Computed values

| formula | space group | system | method | remark | result |
|---|---|---|---|---|---|
| hexagonal Sc3Tc | P6_3/mmc | (11-21) surface | r2SCAN | perhaps lowered by a distortion | surface formation energy 1.21 J/m² |
| tetragonal Hf4N4Ta | I4/m | S at an interstitial site (S_i) | r2SCAN | - | E_bind (single S interstitial) 0.00 eV; volume change on inserting one S atom 12.7 Å3; change in the cell's net magnetic moment due to a single sulfur interstitial 0.00 μB |